Calculated properties

scalar-relativistic r2SCAN predicts that an isolated pair of neutral Kr and Re atoms (lowest electronic state found) has an energy of the next electron configuration found above the lowest (0.35 Å apart) of 0.52 eV, an energy of the next electron configuration found above the lowest (0.45 Å apart) of 0.97 eV, an energy of the next electron configuration found above the lowest (0.9 Å apart) of 0.87 eV, an energy of the next electron configuration found above the lowest (1.1 Å apart) of 0.69 eV, an energy of the next electron configuration found above the lowest (1.3 Å apart) of 0.14 eV and an energy of the next electron configuration found above the lowest (1.4 Å apart) of 0.51 eV.
scalar-relativistic r2SCAN gives a free pair of neutral lithium and sodium atoms (putative electronic ground state) an energy of the next electron configuration found above the lowest (1.1 Å apart) of 0.90 eV, an energy of the next electron configuration found above the lowest (1.2 Å apart) of 0.83 eV, an energy of the next electron configuration found above the lowest (1.3 Å apart) of 0.79 eV, an energy of the next electron configuration found above the lowest (1.4 Å apart) of 0.78 eV, an energy of the next electron configuration found above the lowest (1.5 Å apart) of 0.79 eV and an energy of the next electron configuration found above the lowest (1.6 Å apart) of 0.82 eV.